Simulation summary

r2SCAN+rVV10 shifted to the HSE06 gap gives Ba4US6 [R-3c] a refractive index at 589 nm (across c) of 2.21 and a refractive index at 589 nm (along c) of 2.26.
r2SCAN shifted to the HSE06 gap predicts that SnB2S4 [P2_1/c, #14] has a refractive index at 589 nm (at 41° from c) of 2.86, a refractive index at 589 nm (at 20° from a) of 2.90 and a refractive index at 589 nm (along b) of 2.94.
r2SCAN+U shifted to the HSE06 gap gives TbCrO4 [I41/a] a refractive index at 589 nm (across c) of 2.35 and a refractive index at 589 nm (along c) of 2.23.
r2SCAN+rVV10 shifted to the HSE06 gap gives Tl3CeSb2Se6 [C2/m] a refractive index at 589 nm (along b) of 3.91, a refractive index at 589 nm (at 53° from c) of 3.98 and a refractive index at 589 nm (at 35° from a) of 4.11.
r2SCAN shifted to the HSE06 gap predicts that Ba3B4H12O3 [Cmc2_1, #36] has a refractive index at 589 nm (along a) of 1.65, a refractive index at 589 nm (along b) of 1.63 and a refractive index at 589 nm (along c) of 1.64.
r2SCAN+rVV10 shifted to the HSE06 gap gives Ca6N2Te3 [I4/mmm, #139] a refractive index at 589 nm (across c) of 2.57 and a refractive index at 589 nm (along c) of 2.80.
r2SCAN+U shifted to the HSE06 gap predicts that CeFeP2O8 [P-3, #147] has a refractive index at 589 nm (across c) of 1.82 and a refractive index at 589 nm (along c) of 1.87.
r2SCAN shifted to the HSE06 gap gives Sr3PdGa10O20 [C2/m] a refractive index at 589 nm (perpendicular to the bc plane) of 1.85, a refractive index at 589 nm (along b) of 1.89 and a refractive index at 589 nm (along c) of 1.93.